Simulation summary

r2SCAN+rVV10 predicts that Y-doped antipolar orthorhombic Pbca Hf0.5Zr0.5O2 with 12.5% Y on the cation sites and 3.12% charge-compensating O vacancies on the O sites (+2% biaxial strain relative to the polar phase's (111) plane, lowest-energy orientation for this phase, one Hf14Zr14Y4O62 SQS cell) has an effective coordination number of Y of 6.7, a mean bond length of Y of 2.296 Å, an effective coordination number of Hf of 6.6, a mean bond length of Hf of 2.135 Å, an effective coordination number of Zr of 6.5 and a mean bond length of Zr of 2.151 Å.